Simulation summary

formula; system; functional; remark; result
tBuNH2 adsorbed on amorphous SiO2 with 4.1 OH per nm²; coverage 0.69 per nm², intact; r2SCAN+rVV10; "this method missed its lab check; one small patch, and a learned potential made the glass; the surface is metastable, as it has a lower form; at best metastable, as a reacted form is lower in r2SCAN+rVV10"; binding energy to the surface (negative if bound) -1.24 eV
ZrCl4 adsorbate on the (110) face of fluorinated rutile TiO2, 5.2 terminal F/nm² and 5.2 bridging F/nm²; coverage 0.87 per nm², intact; HSE06-D3//r2SCAN+rVV10; "not checked against measurements; depends on the slab's thickness; the surface is metastable, as it has a lower form"; binding energy to the surface (negative if bound) -0.81 eV
atomic Cl adsorbed on GaN(10-10), with one F on each top Ga and one H on each top N; coverage 1.01 per nm²; HSE06-D3//r2SCAN+rVV10; not checked against measurements; "binding energy to the surface (negative if bound) -0.33 eV; energy of adsorption from half an isolated Cl2 molecule 0.98 eV"
SiF3I* on the Si-terminated hexagonal MoSi2(10-11) surface; -; r2SCAN+rVV10//rev-vdW-DF2; the same calculation in rev-vdW-DF2 missed its lab check; "ΔE_ads (negative for stable adsorption) -0.38 eV; E_f (vs. HF(g), SiH4(g), HI(g), H2(g)) -5.11 eV"